{"compound": "zincite (ZnO)", "system": "vacancy–hydrogen complex (v(O)–H(i)), net spin 1 μB at charge +2 and 0 μB at charge +1, in a metastable form at charge +1", "method": "DD-r2SCAN", "remark": "one charge is never the lowest (negative U); the pair isn't bound at some charges; from an extrapolated curve; such barriers missed their lab check, and real ones can be far lower", "classical capture barrier from the configuration-coordinate curves (hole capture at charge +1) [eV]": 0.02}
{"compound": "decomposition of adsorbed SiCl3I to adsorbed SiCl2I and adsorbed Cl on silicon-terminated HfSi(210) (indexed with b < c < a)", "method": "harmonic transition-state theory on r2SCAN+rVV10//rev-vdW-DF2", "remark": "the same calculation in rev-vdW-DF2 missed its lab check on barriers; an adsorbate has partly split; it probably has a faster way to split; no saddle was found on the path", "log10 of the forward rate constant in s⁻¹ (200 °C)": 13.0, "log10 of the forward rate constant in s⁻¹ (300 °C)": 13.1, "log10 of the forward rate constant in s⁻¹ (400 °C)": 13.1}
{"compound": "bare Ru(0001)", "system": "Cl atom (in Cl2MoO; bonded to Mo) of the adsorbed product of the step MoO2Cl2 → MoOCl2* + O*, coverage 0.99 per nm²", "method": "RPBE ΔSCF on r2SCAN+rVV10 geometries", "remark": "not checked against measurements; the product may have lower forms", "core-level Cl 2p3/2 binding-energy shift (relative to Cl bonded to Mo in gaseous MoO2Cl2, after adding the adsorbate-free surface's work function) [eV]": -3.44}
{"compound": "amorphous phase of MgSiO3", "system": "reaction Si-O + H2O → Si-OH + H-O of one molecule with one Si-O bond, at one 1.61 Å bond picked as typical, with the attacked Si bonded to 4 O, and the leaving O to 1 Si and 3 Mg at angles of 82°, 99° and 113° to the bond", "method": "rev-vdW-DF2 on r2SCAN+rVV10 geometries", "remark": "the same calculation in r2SCAN+rVV10 missed its lab check on reaction energies; a learned potential made the glass; other bonds change too; the search is unsure in glasses with a metal; the attacked bond doesn't fully break", "reaction energy (from the free gas and the empty glass, negative if favourable) [eV]": 1.05}
{"compound": "hydroxylated monoclinic HfO2(-111) surface (2.3 terminal OH/nm², 2.3 bridging OH/nm²)", "system": "C atom (bonded to 3 H and Si; one of 6 alike) of intact adsorbed SiMe3(NHSiMe3), coverage 0.76 per nm²", "method": "r2SCAN ΔSCF on r2SCAN+rVV10 geometries", "remark": "its lab check passed, but had no case like this", "core-level C 1s binding energy (from the vacuum level of the adsorbate-free surface, calibrated to one measured line) [eV]": 289.29}
{"compound": "reaction Cu(Me-amd)* → Cu(CH3NC(CH3)NCH2)* + H* on Cu(111)", "system": "Me-amd: N,N'-dimethylacetamidinate", "method": "rev-vdW-DF2", "remark": "this method puts whole depositions too far uphill", "reaction energy (each species adsorbed separately) [eV]": 0.60}
{"compound": "molecular O2 interstitial defect in amorphous InGaO (In/Ga = 2/1)", "system": "at a site beside a void where it rests at charge 0 as a triplet O2 molecule, with O bonded to In at 2.62 Å, and O bonded to no metal, Fermi level at the conduction band minimum, against O2 gas", "method": "HSE06 (relaxed in HSE06)", "remark": "a learned potential made the glass; not checked against measurements, and a related check on crystals missed; without dispersion; one site in one model", "formation energy (charge 0) [eV]": 1.44, "formation energy (charge -1) [eV]": 0.89, "formation energy (charge -2) [eV]": 0.65}
{"compound": "Ga_In in free-standing monolayer InSe", "method": "rev-vdW-DF2", "most stable charge with Fermi level in mid gap [e]": 0.00}
{"compound": "Ga2Se3 monolayer in the α-In2Se3 structural family", "system": "at -1% biaxial strain, relaxed from a polar start, fourfold metal below and sixfold above", "method": "r2SCAN+rVV10", "remark": "not checked against measurements", "valence band maximum relative to the vacuum above (at 0.28 of the way from Γ to M) [eV]": -6.284, "conduction band minimum relative to the vacuum above (at M) [eV]": -4.850}
{"compound": "gaseous SiH2Br2⁺", "system": "doublet, cation of: dibromosilane", "method": "ωB97X-D3(BJ)", "zero-point energy [eV]": 0.525, "lowest harmonic wavenumber [cm-1]": 158, "highest harmonic wavenumber [cm-1]": 2386}
{"compound": "Mg-Si co-doped wurtzite GaN with 12.5% Mg and 12.5% Si on the cation sites", "system": "stress-free, one quasi-random Ga36Mg6Si6N48 cell", "method": "r2SCAN+rVV10", "density [g/cm³]": 5.415, "effective polar phonon frequency (perpendicular to c) [cm-1]": 556, "effective polar phonon frequency (along c) [cm-1]": 536}
{"compound": "wurtzite-structure GaN with 33.3% of its cation sites occupied by Y", "system": "(0001) film at 0% biaxial strain, one quasi-random Ga32Y16N48 cell, single domain", "method": "r2SCAN+rVV10", "remark": "not checked against measurements", "piezoelectric constant e33 [C/m²]": 1.88, "piezoelectric constant e31 [C/m²]": -0.71, "piezoelectric constant e15 [C/m²]": -0.39, "piezoelectric constant e31,f of a clamped film [C/m²]": -1.74}
{"compound": "ZnInGaO4", "space_group": "R3m", "system": "As on In's site, ordered model, charge +2, no free-carrier scattering, 1e20 defects/cm³", "method": "PBEsol (partly with r2SCAN force constants) + T-matrix and Boltzmann transport", "remark": "the same calculation in r2SCAN missed its lab check on dopants that give free carriers; the defect's scattering is probably a little low; the real, disordered material conducts heat much less well", "mean phonon-defect scattering rate from the force-constant change alone (0.5 THz) [ns⁻¹]": 0.019, "mean phonon-defect scattering rate from the force-constant change alone (1 THz) [ns⁻¹]": 0.25, "mean phonon-defect scattering rate from the force-constant change alone (1.5 THz) [ns⁻¹]": 1.2, "mean phonon-defect scattering rate from the force-constant change alone (2 THz) [ns⁻¹]": 5.3, "mean phonon-defect scattering rate from the force-constant change alone (3 THz) [ns⁻¹]": 45, "mean phonon-defect scattering rate from the force-constant change alone (4 THz) [ns⁻¹]": 77}
{"compound": "a-Si:H (10% H, H12Si108 cell)", "system": "reaction Si-H + H2 → Si-H + H2 of one molecule with one Si-H bond, at one 1.49 Å bond picked for a low transition state, with the attacked Si bonded to 2 H and 2 Si, and the leaving H to 1 Si", "method": "rev-vdW-DF2 on r2SCAN+rVV10 geometries", "remark": "barely checked against measurements; a learned potential made the glass; other bonds change too; probably about 0.2 eV too low, to judge by coupled cluster on molecules; the highest of 2 saddles; a higher saddle may lie on the way", "activation barrier (from the molecule's lowest state beside the bond) [eV]": 1.94}
{"compound": "wurtzite-structure GaN with 50% of its cation sites occupied by Sc", "system": "(0001) film at -1% biaxial strain, one quasi-random Ga24Sc24N48 cell, single domain", "method": "DFT-PBEsol", "remark": "not checked against measurements", "elastic constant C11 [GPa]": 259, "elastic constant C12 [GPa]": 148, "elastic constant C13 [GPa]": 129, "elastic constant C33 [GPa]": 166, "elastic constant C44 [GPa]": 71}
{"compound": "F-43m 3C-SiC with N impurities filling 6.25% of the C sites (N_N = 3.0×10²¹ cm⁻³)", "system": "periodic array of neutral dopants, at the undoped r2SCAN lattice, no spin-orbit coupling", "method": "LAK on r2SCAN geometries", "remark": "the same calculation in HSE06 missed its lab check", "optical effective mass of the electrons [m_e]": 0.413, "unscreened plasma energy [eV]": 3.18}
{"compound": "formation of MoO* and Cl* from MoOCl* on the Mo/N-terminated β-Mo2N(001) slab", "method": "rev-vdW-DF2", "remark": "the saddle has no imaginary mode on a rigid slab", "Mo-Cl distance in the transition state (breaking bond) [Å]": 4.58, "net Bader charge on the adsorbate in the transition state [e]": -1.02, "zero-point correction to the forward barrier [eV]": -0.03}
{"compound": "3C-SiC", "space_group": "F-43m, no. 216", "system": "hydrogen at an interstitial site (H(i)), in its lowest form at each charge", "method": "DFT-r2SCAN", "remark": "not checked against measurements", "isotropic principal value of the elastic dipole (positive if it expands the crystal) (charge -1, Fermi level at the valence band top) [eV]": 3.4}
{"compound": "nitrogen substituting for oxygen in amorphous indium gallium zinc oxide (In:Ga:Zn = 2:1:1)", "system": "at an O site originally bonded to Zn at 1.99 Å, Zn at 2.02 Å, In at 2.15 Å, In at 2.17 Å", "method": "DFT-HSE06", "remark": "a learned potential made the glass; not checked against measurements, and a related check on crystals missed; one site in one model", "reaction energy of filling the O vacancy (negative if favourable) (from ½N2, charge 0 when empty and -1 when filled, Fermi level at the conduction band minimum) [eV]": 0.07, "reaction energy of filling the O vacancy (negative if favourable) (from ½N2, charge +2 when empty and -1 when filled, Fermi level at the conduction band minimum) [eV]": -0.52}
{"compound": "hydroxylated α-cristobalite SiO2(101) (4.9 OH/nm², single silanols)", "system": "etch step (*O)3SiH + HF(g) + H2O(g) → (*O)2SiHF + *OH + H2O(g) (HF breaking the Si-O back bond, with H2O as the proton's relay), 1.63 nm² cell", "method": "HSE06-D3(BJ)//r2SCAN+rVV10 with a CCSD(T) cluster correction", "remark": "r2SCAN+rVV10 missed its lab check on barriers; a better way to the gas may need less", "overall barrier (largest rise from any state to a later one, desorption included) [eV]": 1.33}
{"compound": "amorphous TiO2 with 4.1 OH per nm²", "system": "reaction O-H* + MoO2Cl2 → O-MoO2Cl* + HCl at a full inhibitor layer of bis(dimethylamino)dimethylsilane (bound by SiMe2(NMe2)2 + H* → SiC4H12N* + C2H7N; 2.0 per nm²), less one molecule per cell,, 1.46 nm² cell, gas at 10 Pa", "method": "transition-state theory on HSE06-D3(BJ)//r2SCAN+rVV10", "remark": "not checked against measurements; one patch of a glass that a learned potential made; with estimated vibrations", "Arrhenius activation energy of the reaction from the adsorbed state (400 °C) [eV]": 0.87, "log10 of the rate constant of the reaction from the adsorbed state in s⁻¹ (400 °C)": 6.7, "log10 of the reverse rate constant in s⁻¹ (400 °C)": 8.3, "Arrhenius activation energy of desorption of the gaseous product (400 °C) [eV]": 0.31, "log10 of the rate constant of desorption of the gaseous product in s⁻¹ (400 °C)": 12.7, "log10 of the reaction probability per collision (400 °C)": -1.8}
{"compound": "one Na atom on free-standing monolayer 1H-MoS2 with one Mo vacancy", "method": "r2SCAN+rVV10", "remark": "not checked against measurements; leaving the opening costs more", "barrier to pass through the sheet from where it lands [eV]": 1.03}
{"compound": "near-interfacial Sn-on-In defect (H added) in Al2O3 (amorphous) on In2O3(001) (bixbyite)", "system": "3.7 Å into the bixbyite In2O3 from interface 1", "method": "DFT-HSE06", "remark": "one site in one model; not checked against measurements", "passivation reaction energy (negative if exothermic) exchanging atoms with H2 molecules (Fermi level at mid-gap of bixbyite In2O3) [eV]": -1.00}
{"compound": "gas-phase dissociative electron attachment e⁻ + SiH3(dmp) → SiH2(dmp) + H⁻", "system": "dmp: 3-dimethylaminopropyl", "method": "B2GP-PLYP-D3(BJ)//ωB97X-D3(BJ)", "remark": "not checked against measurements", "thermochemical threshold energy at 0 K [eV]": 3.24}
{"compound": "polar orthorhombic (Pca21) Hf0.5Zr0.5O2 with Sr on 3.12% of the cation sites and compensating vacancies on 1.56% of the O sites", "system": "(111) film at +3% biaxial strain, one quasi-random Zr16Hf15SrO63 cell, single domain, axis 1 the long one and 3 along the polarization as counted from fluorite", "method": "DFT-r2SCAN", "remark": "not checked against measurements", "elastic constant C11 [GPa]": 152, "elastic constant C22 [GPa]": 335, "elastic constant C33 [GPa]": 340, "elastic constant C23 [GPa]": 90, "elastic constant C13 [GPa]": 23, "elastic constant C12 [GPa]": 48}
{"compound": "wurtzite-structure AlN with 16.7% of its cation sites occupied by Lu", "system": "(0001) film at -3% biaxial strain, one quasi-random Al40Lu8N48 cell", "method": "DFT (LDA)", "remark": "the same calculation in r2SCAN+rVV10 missed its lab check", "electromechanical coupling kt² [%]": 4.5}
{"compound": "bilayer of H-MoSTe (S-Mo-Te from the bottom) on WSe2 in AbA AbA stacking", "system": "sites lettered from the bottom, anions in capitals, strained to a common lattice", "method": "HSE06-D3(BJ) on r2SCAN+rVV10 geometries", "remark": "not checked against measurements", "electrostatic potential step (vacuum above minus below) [mV]": 1545.2}
{"compound": "clean NiSi(010) (Pnma setting, b the shortest axis)", "system": "Cl atom (bonded to Si of the surface) of reacted TiCl4 (split into Cl3Ti (on Ni and Si) and Cl (on Si)), coverage 0.89 per nm²", "method": "r2SCAN ΔSCF on r2SCAN+rVV10 geometries", "remark": "its lab check passed, but had no case like this; the thin slab distorts; the surface is metastable, as it has a lower form; other products may be lower", "core-level Cl 2p3/2 binding energy (from the Fermi level, calibrated to one measured line) [eV]": 198.40}
{"compound": "bare Si(100), with buckled dimers (p(2×2)) versus methylated amorphous SiO2 (a model of SiOCH), with 2.8 Si-CH3 and 1.4 OH per nm²", "system": "initial uptake of SiH4 with no inhibitor, precursor at 10 Pa", "method": "transition-state theory on optB88-vdW//r2SCAN+rVV10 (no better than guessing on published processes)", "remark": "r2SCAN+rVV10 missed its lab check on sticking probabilities; first steps on ideal surfaces, not a film's selectivity; one patch of a glass that a learned potential made; the limits are for a further step that takes 1 s or no time; the slab may have a lower form; this approach missed its lab check on selectivity", "lower limit of log10 of the uptake rate on bare Si over that on SiOCH (600 °C)": 6.2, "upper limit of log10 of the uptake rate on bare Si over that on SiOCH (600 °C)": 7.3}
{"compound": "amorphous In-Ga-Zn oxide (In:Ga:Zn = 5:1:6)", "system": "Ga atom (bonded to 4 O; 3.99 Å from the defect) at an O vacancy (charge +2; the missing O was bonded to 2 In and 2 Zn; nearest metals Zn at 1.9 Å, In at 2.2 Å, In at 2.3 Å, Zn at 2.6 Å and Ga at 3.2 Å)", "method": "DFT-r2SCAN", "remark": "such values missed their lab check; a learned potential made the glass", "quadrupole coupling C_Q of ⁷¹Ga [MHz]": 18.5, "field-gradient asymmetry η": 0.54}
{"compound": "a-In–Ga–Zn–O with cation ratio In:Ga:Zn = 1:1:2", "system": "In atom (neighbours O at 2.05, 2.09, 2.11, 2.14 and 2.20 Å; nearest metal Zn at 2.95 Å), defect-free, quenched sample 5", "method": "HSE06 ΔSCF on r2SCAN geometries", "remark": "not checked against measurements; a learned potential made the glass", "core-level In 3d binding-energy shift (relative to its element's mean in the defect-free film) [eV]": -0.01}
{"compound": "gas-phase dissociative electron attachment e⁻ + HfCp(NH2)2 → Hf(NH2)2⁻ + Cp", "method": "ωB97M-V//ωB97X-D3(BJ)", "remark": "not checked against measurements", "thermochemical threshold energy at 0 K [eV]": 4.19}